Calculated properties

Crystal, Symmetry, System, experiment, Method, Result
Li2NiO2, P-3m1, -, -, r²SCAN+U, density ρ 4.18 g/cm3; E_hull (compound itself excluded from the hull) 0 meV per atom
AsS, Pbcn, -, "AsS (realgar, P21/c): density 3.56 g/cm³", r²SCAN+rVV10, density ρ 3.98 g/cm3; E_hull (compound itself excluded from the hull) 24 meV per atom; cohesive energy (E_coh) 3.21 eV per atom
NaLi5Co8Al10, P4mm, -, -, PBEsol, density ρ 3.88 g/cm3; E_hull (compound itself excluded from the hull) 38 meV per atom; D(EF) 0.43 per eV per atom
K2Cd3Te4, P-3m1, -, "K2Cd3Te4 (orthorhombic): density 4.93 g/cm³ (193 K, calculated from X-ray cell)", r²SCAN+rVV10, density ρ 4.91 g/cm3; E_hull (compound itself excluded from the hull) 17 meV per atom; cohesive energy (E_coh) 2.55 eV per atom
Mg11Cd5In2Se18, P1, spin polarisation off, -, HSEsol, density ρ 4.26 g/cm3
Cs2CuTaSe4, P2/c, -, -, r²SCAN+rVV10, density ρ 5.22 g/cm3; E_hull (compound itself excluded from the hull) -12 meV per atom; cohesive energy (E_coh) 4.26 eV per atom
Ti7RuRh5Hg2, I4mm, -, -, r2SCAN, density ρ 9.51 g/cm3; E_hull (compound itself excluded from the hull) 38 meV per atom; cohesive energy (E_coh) 5.12 eV per atom; D(EF) 0.71 per eV per atom
AgTe, Pmmn, -, "AgTe (empressite, Pnma): density 7.58 g/cm³ (from X-ray cell)", r²SCAN+D4, density ρ 7.57 g/cm3; D(EF) 0.388 per eV per atom
KTaB2O6, Pna2_1, -, -, r2SCAN, density ρ 4.25 g/cm3; E_hull (compound itself excluded from the hull) 10 meV per atom; cohesive energy (E_coh) 6.60 eV per atom
Mg4ZnSe5, R3m, -, -, r²SCAN+rVV10, density ρ 3.66 g/cm3; E_hull (compound itself excluded from the hull) 30 meV per atom; cohesive energy (E_coh) 3.56 eV per atom
CaNi3O7, R-3, -, -, r²SCAN+U+rVV10, density ρ 4.48 g/cm3; E_hull (compound itself excluded from the hull) 102 meV per atom
ZnRhO3, C2/m, -, -, r2SCAN, density ρ 6.42 g/cm3; E_hull (compound itself excluded from the hull) 100 meV per atom; cohesive energy (E_coh) 4.22 eV per atom; D(EF) 0.34 per eV per atom
Co4Mn9O26, C2/c, -, -, r²SCAN+U+rVV10, density ρ 4.56 g/cm3; E_hull (compound itself excluded from the hull) 125 meV per atom
Ni8IrAl8Si2, R3m, -, -, r2SCAN, density ρ 6.66 g/cm3; E_hull (compound itself excluded from the hull) 31 meV per atom; cohesive energy (E_coh) 4.98 eV per atom; D(EF) 0.31 per eV per atom
cobalt monosilicide, Cmcm, -, "CoSi (cubic, P213): density 6.65 g/cm³", r2SCAN, density ρ 6.68 g/cm3; cohesive energy (E_coh) 4.87 eV per atom; D(EF) 0.492 per eV per atom
Zr3Co34Ga33, P4/m, -, -, r2SCAN, density ρ 8.94 g/cm3; E_hull (compound itself excluded from the hull) 49 meV per atom; cohesive energy (E_coh) 4.07 eV per atom; D(EF) 0.29 per eV per atom
CsGaSe2, I-4m2, -, -, r2SCAN, density ρ 5.04 g/cm3; cohesive energy (E_coh) 3.21 eV per atom
Li5Ru4O12, P2/m, -, -, r2SCAN, density ρ 4.79 g/cm3; cohesive energy (E_coh) 4.73 eV per atom
TiW2N3, R32, -, -, r2SCAN, density ρ 12.81 g/cm3; E_hull (compound itself excluded from the hull) 56 meV per atom; cohesive energy (E_coh) 6.74 eV per atom; D(EF) 0.37 per eV per atom
Fe5Ga2Si, I4/mmm, -, -, r2SCAN, density ρ 7.58 g/cm3; E_hull (compound itself excluded from the hull) 46 meV per atom; cohesive energy (E_coh) 4.33 eV per atom; D(EF) 0.54 per eV per atom
ScInO, R-3m, -, -, r2SCAN, density ρ 5.51 g/cm3; E_hull (compound itself excluded from the hull) 102 meV per atom; D(EF) 0.44 per eV per atom
PbGeTeO6, P312, -, -, r²SCAN+rVV10, density ρ 6.85 g/cm3; E_hull (compound itself excluded from the hull) -16 meV per atom; cohesive energy (E_coh) 4.47 eV per atom
MgTi3O6, R3, spin polarisation off, -, r2SCAN, density ρ 4.28 g/cm3; cohesive energy (E_coh) 6.45 eV per atom; D(EF) 0.542 per eV per atom
Y3NTe3, P2_1/c, -, -, r²SCAN+rVV10, density ρ 5.60 g/cm3; E_hull (compound itself excluded from the hull) -3 meV per atom; cohesive energy (E_coh) 5.41 eV per atom